{"formula": "WAg", "sg": "Cmmm, no. 65", "case": "at 2.5 GPa", "xc": "rVV10", "mean density of states in a window of roughly ±0.2 eV centred on E_F [states/eV per atom]": 0.697, "average Fermi velocity [10⁵ m/s]": 5.676}
{"formula": "MgTl2C2", "sg": "P-3m1, no. 164", "xc": "rev-vdW-DF2", "mean density of states in a window of roughly ±0.2 eV centred on E_F [states/eV per atom]": 0.410}
{"formula": "MoHfS4", "sg": "Cmmm, no. 65", "xc": "r2SCAN", "mean density of states in a window of roughly ±0.2 eV centred on E_F [states/eV per atom]": 0.775}
{"formula": "PdCoNi2", "sg": "F-43m", "xc": "PBEsol", "mean density of states in a window of roughly ±0.2 eV centred on E_F [states/eV per atom]": 1.364, "average Fermi velocity [10⁵ m/s]": 2.151, "electron spin polarization in an energy window around E_F [%]": -74.66, "largest single-site spin moment (m_max) [μ_B]": 1.954}
{"formula": "Al3AgSn", "sg": "Cm, no. 8", "case": "at 2.5 GPa", "xc": "PBE", "mean density of states in a window of roughly ±0.2 eV centred on E_F [states/eV per atom]": 0.388}
{"formula": "Ag3Au3Sn2", "sg": "R3m", "case": "on the lattice of Ag3Cu3Sn2", "xc": "PW91", "mean density of states in a window of roughly ±0.2 eV centred on E_F [states/eV per atom]": 0.246}
{"formula": "GaBNSb", "sg": "Pmn21, no. 31", "xc": "r2SCAN", "mean density of states in a window of roughly ±0.2 eV centred on E_F [states/eV per atom]": 0.075}
{"formula": "VWN2", "sg": "R-3m, no. 166", "case": "at 20 GPa", "xc": "PBE", "remark": "doubtful", "mean density of states in a window of roughly ±0.2 eV centred on E_F [states/eV per atom]": 0.716, "average Fermi velocity [10⁵ m/s]": 3.854}
{"formula": "β-Ti", "xc": "PBE", "mean density of states in a window of roughly ±0.2 eV centred on E_F [states/eV per atom]": 2.305, "average Fermi velocity [10⁵ m/s]": 2.968}
{"formula": "Zn3TlPAs2", "sg": "P-6m2", "xc": "optB88-vdW", "mean density of states in a window of roughly ±0.2 eV centred on E_F [states/eV per atom]": 0.479}
{"formula": "TiHfGe2Si2", "sg": "C2, no. 5", "xc": "LDA", "mean density of states in a window of roughly ±0.2 eV centred on E_F [states/eV per atom]": 0.343}
{"formula": "ordered CdSe0.5Te0.5", "sg": "R-3m, no. 166", "case": "+4.5% shear strain between [1-100] and [0001]", "xc": "PBEsol", "mean density of states in a window of roughly ±0.2 eV centred on E_F [states/eV per atom]": 0.325, "average Fermi velocity [10⁵ m/s]": 4.647, "energy relative to the unstrained structure [meV/atom]": 5.337, "shear component of the stress tensor [GPa]": 1.529}
{"formula": "AuC6", "sg": "P6/mmm", "case": "at 12 GPa", "xc": "PBEsol", "mean density of states in a window of roughly ±0.2 eV centred on E_F [states/eV per atom]": 0.134}
{"formula": "AgInTe2", "sg": "P4/mmm, no. 123", "xc": "r2SCAN+D4", "mean density of states in a window of roughly ±0.2 eV centred on E_F [states/eV per atom]": 0.427, "average Fermi velocity [10⁵ m/s]": 7.874, "energy relative to the I-42d phase [meV/atom]": 113.9}
{"formula": "PdNiSi2", "sg": "Pmc21", "xc": "RPBE", "mean density of states in a window of roughly ±0.2 eV centred on E_F [states/eV per atom]": 0.262}
{"formula": "WZrS3Se", "sg": "P3m1, no. 156", "case": "at 2 GPa", "xc": "PBEsol", "mean density of states in a window of roughly ±0.2 eV centred on E_F [states/eV per atom]": 0.285}
{"formula": "L12 Pt3Al", "case": "+3% uniaxial strain along [110], other dimensions held", "xc": "PBEsol", "mean density of states in a window of roughly ±0.2 eV centred on E_F [states/eV per atom]": 0.682, "average Fermi velocity [10⁵ m/s]": 3.775, "energy relative to the unstrained structure [meV/atom]": 13.90, "applied uniaxial stress (σ > 0 for tension) [GPa]": 10.42}
{"formula": "TaNF", "sg": "Cmmm", "xc": "PBE", "mean density of states in a window of roughly ±0.2 eV centred on E_F [states/eV per atom]": 0.413}
{"formula": "ThCr2Si2-type BaRh2As2", "sg": "I4/mmm", "xc": "rSCAN", "mean density of states in a window of roughly ±0.2 eV centred on E_F [states/eV per atom]": 0.671}
{"formula": "FeNi2Ge", "sg": "P4/mmm, no. 123", "case": "-2% biaxial strain in the (001) plane", "xc": "PBE", "remark": "not the ground state", "mean density of states in a window of roughly ±0.2 eV centred on E_F [states/eV per atom]": 0.698, "average Fermi velocity [10⁵ m/s]": 2.151, "electron spin polarization in an energy window around E_F [%]": -54.95, "largest single-site spin moment (m_max) [μ_B]": 2.108, "energy relative to the unstrained structure [meV/atom]": 8.480, "average in-plane stress (tensile positive) [GPa]": -5.981}
{"formula": "CaNiGeH", "sg": "P4/nmm, no. 129", "case": "+0.5% biaxial strain in the (100) plane", "xc": "PBEsol", "mean density of states in a window of roughly ±0.2 eV centred on E_F [states/eV per atom]": 0.354, "energy relative to the unstrained structure [meV/atom]": 0.222, "average in-plane stress (tensile positive) [GPa]": 0.611}
{"formula": "LuFe2Pb2", "sg": "I4/mmm, no. 139", "xc": "PBEsol", "mean density of states in a window of roughly ±0.2 eV centred on E_F [states/eV per atom]": 0.697, "electron spin polarization in an energy window around E_F [%]": -10.05, "largest single-site spin moment (m_max) [μ_B]": 2.429}
{"formula": "D022 TaAl3", "xc": "r2SCAN", "mean density of states in a window of roughly ±0.2 eV centred on E_F [states/eV per atom]": 0.134, "shear modulus (VRH average) [GPa]": 115.9, "Young's modulus (Voigt–Reuss–Hill average) [GPa]": 273.7, "C11 [GPa]": 270.7, "C12 [GPa]": 102.9, "C13 [GPa]": 59.72}
{"formula": "Ge3C", "sg": "P-4m2, no. 115", "xc": "r2SCAN", "mean density of states in a window of roughly ±0.2 eV centred on E_F [states/eV per atom]": 0.080}